{"formula": "polar orthorhombic (Pca21) HfO2 with Sc on 12.5% of the cation sites and compensating vacancies on 3.12% of the O sites", "case": "(001) film at -2% biaxial strain, one quasi-random Hf28Sc4O62 cell, single domain, axis 1 the long one and 3 along the polarization as counted from fluorite", "xc": "DFT-PBEsol", "remark": "not checked against measurements", "elastic constant C44 [GPa]": 79, "elastic constant C55 [GPa]": 78, "elastic constant C66 [GPa]": 119}